formula  symmetry  system  theory  remark  tensile surface stress averaged over directions [N/m]
rhombohedral Ru2Pt3(10-11) surface  R-3m, rhombohedral  terminated by Pt over Ru, Pt and Ru  r²SCAN  -  3.0
Al(111) surface  -  terminated by Al over Al  r²SCAN  -  1.4
rhombohedral SmMo6S8(01-12) surface  R-3, rhombohedral  terminated by half a layer of S over Mo  r²SCAN  -  0.9
monoclinic NdP5(100) surface  P21/m, monoclinic  terminated by Nd over 3 P  r²SCAN  4f levels left out  -1.5
monoclinic LaMoO4(110) surface  C2/c, monoclinic  terminated by La over O  r2SCAN+U  -  1.3
hexagonal Sc4SbS3(10-12) surface  P63/mmc, hexagonal  terminated by Sb over half a layer of Sc, ScS, half a layer of Sc, Sc and S  r²SCAN  -  0.7
tetragonal Fe4Al3Ge(110) surface  P4/mmm, tetragonal  terminated by Fe4Al3Ge over Fe4Al3Ge  r²SCAN  -  1.0
triclinic CuZrF6(010) surface  P-1, triclinic  terminated by F over 2 F  r²SCAN  -  0.1
orthorhombic ScNiSi(100) surface  Pnma, orthorhombic  terminated by Sc over Ni  r²SCAN  -  1.5
triclinic Rb4CuSi2O7(01-1) surface  P-1, triclinic  terminated by O over Rb  r²SCAN  -  0.5
Sc4CSb2  I4/mmm  (103) surface, ending in half a plane of Sc over Sc and Sb  r²SCAN  -  0.1
tetragonal CoGa3(111) surface  P42/mnm, tetragonal  terminated by half a layer of Ga over Ga  r²SCAN  -  2.0